Simulation summary

We ran DFT-r2SCAN on InTaO4 in Pbcn and found that its electron mass (along b) is 0.87 m_e, its electron mass (along c) is 1.3 m_e and its electron mass (along a) is 1.5 m_e.
When Ba3Cu3Sc4O12 in I4/mcm is calculated with DFT-r2SCAN, the electron density of states mass is 1.4 m_e, the effective density of conduction states at 300 K is 4.1e+19 per cm³, the distance to the next conduction band of its spin is 0.06 eV, the distance to the conduction bottom of the other spin is 1.68 eV, the hole mass is 3.7 m_e and the hole density of states mass is 2.7 m_e.
When Ni3Ir in No. 194 is calculated with DFT-r2SCAN, the net magnetic moment is 0.9 μB per atom.
We ran DFT-r2SCAN on FeNi3 in No. 65 and found that its states at the Fermi level per eV per atom of its element (Fe 3d) is 0.54 and its states at the Fermi level per eV per atom of its element (Ni 3d) is 0.74.
When Ag3SbSe2S2 in No. 5 is calculated with r2SCAN+rVV10, the hole mass (at 21° from the normal to the ab plane) is 0.21 m_e, the hole mass (along b) is 0.80 m_e and the hole mass (at 21° from a) is 2.4 m_e.
We ran r2SCAN+rVV10 on La3YO in No. 221 and found that its mean Bader charge (La) is 0.40 e, its mean Bader charge (Y) is 0.25 e and its mean Bader charge (O) is -1.46 e.
When Mg2Pd5P2 in No. 123 is calculated with DFT-r2SCAN, the shear modulus is 48.1 GPa, the Young's modulus is 130 GPa, the Poisson ratio is 0.35, the density is 7.75 g/cm³, the hydrostatic bulk modulus is 139 GPa and the universal anisotropy index is 0.28.
We ran r2SCAN+rVV10 on C10H10Br2Cl4CuN2 in P-1 and found that its mean Bader basin volume (N) is 13.3 Å³, its mean Bader basin volume (H) is 5.2 Å³, its mean Bader basin volume (Cu) is 13.3 Å³, its mean Bader basin volume (C) is 10.2 Å³, its mean Bader basin volume (Br) is 34.4 Å³ and its mean Bader basin volume (Cl) is 31.5 Å³.
When Sc2FeAuC in No. 123 is calculated with DFT-r2SCAN, the formation energy is -0.6 eV per atom.
We ran r2SCAN+rVV10 on Cs2AgCrS4 in No. 70 and found that its states at the Fermi level is 0.54 per eV per atom.
When Y2CoCuAl4 in Amm2 is calculated with DFT-r2SCAN, the field gradient Vzz (Co) is 3.43 ×10²¹ V/m², the field gradient's asymmetry (Co) is 0.39, the quadrupole coupling size (Co) is 34.8 MHz, the highest NQR line (Co) is 7.34 MHz, the field gradient Vzz (Cu) is 3.27 ×10²¹ V/m² and the field gradient's asymmetry (Cu) is 0.32.
When C24H18N6 in No. 2 is calculated with r2SCAN + SOC, the r2SCAN gap with the coupling is 0.19 eV.
When Fe4Pd2Pt3 in No. 12 is calculated with DFT-r2SCAN, the log moment slope with log volume is 0.23 and the hydrostatic bulk modulus is 195 GPa.
When C13H14O6 in No. 2 is calculated with r2SCAN+rVV10, the mean Bader charge (C) is 0.45 e, the mean Bader charge (H) is 0.10 e and the mean Bader charge (O) is -1.20 e.
When Mn3SnO8 in No. 166 is calculated with r2SCAN+U, the sizes of spin moments (with spin-orbit coupling, Mn) is 2.69 μB.
We ran r2SCAN+rVV10 on Y5GaTe5 in No. 12 and found that its bulk modulus is 51 GPa.
We ran DFT-r2SCAN on Rh3In2S2 shandite and found that its states at the Fermi level per eV per atom of its element (Rh 4d) is 0.56, its states at the Fermi level per eV per atom of its element (In 5s) is 0.15, its states at the Fermi level per eV per atom of its element (In 5p) is 0.33 and its states at the Fermi level per eV per atom of its element (S 3p) is 0.21.
We ran r2SCAN+rVV10 on C5H3AgN6 in P21/c and found that its electron mass within layers is 7.7 m_e, its electron density of states mass is 5.7 m_e, its effective density of conduction states at 300 K is 3.4e+20 per cm³, its distance to the next conduction band is 0.00 eV, its hole mass is 2.5 m_e and its hole mass within layers is 2.0 m_e.
When Fe2PdPt6 in No. 12 is calculated with DFT-r2SCAN, the states at the Fermi level is 0.72 per eV per atom.
When MgAu4Zn2Sn in No. 166 is calculated with DFT-r2SCAN, the resistivity times mean free path along worst axis is 10.4 ×10⁻¹⁶ Ω m².
When OsBrCl6 in C2/c is calculated with r2SCAN+rVV10, the electron density of states mass is 14 m_e, the effective density of conduction states at 300 K is 1.3e+21 per cm³, the distance to the next conduction band of its spin is 0.00 eV, the hole mass is 13 m_e, the hole density of states mass is 11 m_e and the effective density of valence states at 300 K is 8.6e+20 per cm³.
When La3Mg2Pd4 in C2/m is calculated with DFT-r2SCAN, the reflectance (450 nm) is 43 %, the reflectance (550 nm) is 47 %, the reflectance (633 nm) is 53 % and the reflectance (650 nm) is 55 %.
When Fe2Pd8Cu in C2/m is calculated with DFT-r2SCAN, the net magnetic moment is 0.8 μB per atom.
When RaPd2S4 in No. 11 is calculated with DFT-r2SCAN, the electron mass (at 4° from the normal to the bc plane) is 0.49 m_e, the electron mass (at 4° from c) is 1.7 m_e and the electron mass (along b) is 2.1 m_e.
We ran DFT-r2SCAN on V4WMo4 in No. 139 and found that its elastic constant (C11) is 422 GPa, its elastic constant (C12) is 156 GPa, its elastic constant (C13) is 160 GPa, its elastic constant (C33) is 415 GPa, its elastic constant (C44) is 56.0 GPa and its elastic constant (C66) is 56.9 GPa.
When AgZn2F6 in No. 136 is calculated with DFT-r2SCAN, the hole mass (in the ab plane) is 44 m_e and the hole mass (along c) is 16 m_e.
When Rb2CuTaS4 in No. 70 is calculated with r2SCAN+rVV10, the mean Bader charge (Rb) is 0.84 e, the mean Bader charge (Cu) is 0.46 e, the mean Bader charge (Ta) is 1.97 e and the mean Bader charge (S) is -1.03 e.
We ran DFT-r2SCAN on Ca2In6Ga in No. 65 and found that its colour CIELAB (L*) is 88, its colour CIELAB (a*) is 1, its colour CIELAB (b*) is -1 and its colour CIELAB (C*) is 1.
When Fe3Pd8 in No. 12 is calculated with DFT-r2SCAN, the nearest neighbours (Pd–Pd) is 2.66 Å and the nearest neighbours (Fe–Pd) is 2.67 Å.
When Y2Ir6B in No. 225 is calculated with DFT-r2SCAN, the interband ε2 (0.5 eV) is 35, the interband ε2 (0.75 eV) is 41, the interband ε2 (1 eV) is 38, the interband ε2 (1.25 eV) is 31, the interband ε2 (1.5 eV) is 18 and the interband ε2 (2 eV) is 15.
We ran DFT-r2SCAN on ScHf5Ir6 in No. 71 and found that its states at the Fermi level per eV per atom of its element (Sc 3d) is 1.01, its states at the Fermi level per eV per atom of its element (Hf 5d) is 0.70 and its states at the Fermi level per eV per atom of its element (Ir 5d) is 0.35.
We ran r2SCAN+rVV10 on Tl2YBiSe4 in No. 10 and found that its energy above hull is 3 meV/atom, its cohesive energy is 3.85 eV/atom, its density is 7.30 g/cm³ and its formation energy with spin-orbit coupling is -0.980 eV/atom.